We ran PET-OMat-S (machine-learned potential) on hexagonal Cr3GaC2 [P63/mmc] (+0.5% uniaxial strain along [11-20]) and found that its energy relative to the unstrained structure is 0.220 meV atom⁻¹ and its uniaxial stress (tension positive) is 1.326 GPa. We ran PBEsol+SOC on rhombohedral NaGdO2 [R-3m] and found that its magnetization M is 1.74 μB per atom. We ran r2SCAN on orthorhombic Ba2HfSTe2Se [Immm] (+1.6% biaxial strain in the (010) plane) and found that its energy relative to the unstrained structure is 4.793 meV atom⁻¹ and its mean in-plane stress σ_∥ (positive = tensile) is 1.481 GPa. We ran r2SCAN on orthorhombic SnSi4C [Imm2] and found that its theoretical band gap is 0.00 eV. When Ba6MgCu [I4/mmm] is calculated with r2SCAN, the crystallographic density D_x is 3.745 g cm⁻³, the average distance from each atom to its closest neighbor is 3.755 Å, the unit cell dimension a is 6.008 Å, the c-axis lattice parameter is 22.40 Å and the ⟨d_NN⟩ (Cu site, 8-fold coordination) is 3.589 Å. We ran r2SCAN on orthorhombic MgAl2Te4 [Ama2] (on the lattice of MgGa2Te4) and found that its θ_D from the mean sound velocity is 202.6 K. When triclinic C46H54Si2 [P-1] (at 2 GPa) is calculated with vdW-DF-cx, the theoretical smallest direct gap is 1.277 eV. We ran PET-OMat-S (machine-learned potential) on triclinic Pd2Ni13 [P-1] and found that its shear modulus (VRH average) is 80.39 GPa, its Hill-averaged Young's modulus is 212.4 GPa, its VRH Poisson's ratio is 0.321, its aggregate compressional wave velocity V_P is 5.681 km s⁻¹, its S-wave velocity of the polycrystalline material is 2.918 km s⁻¹ and its θ_D from the mean sound velocity is 431.8 K. When tetragonal KHg4Bi3 [P4/mmm] (-4.5% biaxial strain in the (001) plane) is calculated with PET-OMat-S (machine-learned potential), the average volume per atom is 33.7 Å3/atom. When tetragonal Mg2GdPd [I4/mmm] is calculated with r2SCAN, the electronic DOS in a window of about ±0.4 eV centered on the Fermi energy is 0.476 states/eV per atom, the shear modulus (VRH average) is 10.98 GPa, the Hill-averaged Young's modulus is 31.10 GPa, the frequency of the highest optical mode at Γ in the computed cell is 261.2 cm^-1, the largest local spin magnetic moment μ_spin is 7.450 μ_B and the VRH Poisson's ratio is 0.416. When monoclinic GeH3F [P21/c] is calculated with rev-vdW-DF2, the average volume per atom is 13.0 Å3/atom. We ran r2SCAN on PdRu6Sn4 [P3m1] (at 6 GPa) and found that its electronic DOS in a window of about ±0.4 eV centered on the Fermi energy is 0.698 states/eV per atom, its spin polarisation near the Fermi level is -12.21 % and its largest local spin magnetic moment μ_spin is 1.433 μ_B. When monoclinic BeZn2Te2Se [Cm] is calculated with PBEsol, the average volume per atom is 24.1 Å3/atom. We ran r2SCAN on rhombohedral ordered AlAs0.375Sb0.625 [R3m] and found that its crystallographic density D_x is 4.037 g cm⁻³, its average distance from each atom to its closest neighbor is 2.559 Å, its unit cell dimension a is 4.239 Å, its c-axis lattice parameter is 83.19 Å and its ⟨d_NN⟩ (Al site, 4-fold coordination) is 2.599 Å. When monoclinic HfMo2Sn [P21/m] is calculated with PBEsol, the ⟨d_NN⟩ (Mo site, 14-fold coordination) is 2.982 Å. We ran PBEsol on orthorhombic Ga4B3P7 [Imm2] (on the lattice of Al4B3P7) and found that its theoretical band gap is 0.39 eV. We ran HSE06 on rhombohedral SnBi2PbO6 [R3] and found that its theoretical smallest direct gap is 3.013 eV. We ran vdW-DF-C09 on In3N2P [Cmc21] (remark: doubtful: the gap is so narrow that the bands may be crossed or inverted) and found that its theoretical band gap is 0.13 eV. When rhombohedral Sc4Ag2CuAl [R-3m] is calculated with PBEsol, the stiffness matrix element C33 is 169.1 GPa, the stiffness matrix element C44 is 32.67 GPa, the VRH Poisson's ratio is 0.327, the aggregate compressional wave velocity V_P is 5.054 km s⁻¹, the S-wave velocity of the polycrystalline material is 2.560 km s⁻¹ and the θ_D from the mean sound velocity is 322.2 K. When rhombohedral Ta2ZnC [R-3m] is calculated with HSE06, the stiffness matrix element C13 is 104.7 GPa, the stiffness matrix element C33 is 283.6 GPa, the stiffness matrix element C44 is 111.9 GPa, the VRH Poisson's ratio is 0.275, the aggregate compressional wave velocity V_P is 5.048 km s⁻¹ and the S-wave velocity of the polycrystalline material is 2.812 km s⁻¹. We ran PBEsol on NaAuTe2 [C2/m] and found that its average volume per atom is 31.2 Å3/atom. We ran HSE06 on rhombohedral ordered Mg0.2Zn0.8Se0.4Te0.6 [R3m] and found that its ΔE_f is -0.76 eV per atom. When monoclinic Ba3Sr2CaPd3Ag3 [C2] (+2% biaxial strain in the (100) plane, other dimensions held) is calculated with r2SCAN, the electronic DOS in a window of about ±0.4 eV centered on the Fermi energy is 0.487 states/eV per atom, the energy relative to the unstrained structure is 5.528 meV atom⁻¹ and the mean in-plane stress σ_∥ (positive = tensile) is 1.355 GPa. When tetragonal GeSe2 [I-42d] (+2.4% biaxial strain in the (001) plane, other dimensions held) is calculated with r2SCAN, the theoretical smallest direct gap is 2.232 eV. In the lab, unstrained GeSe2 (P21/c) shows a band gap of 2.5 eV (crystalline).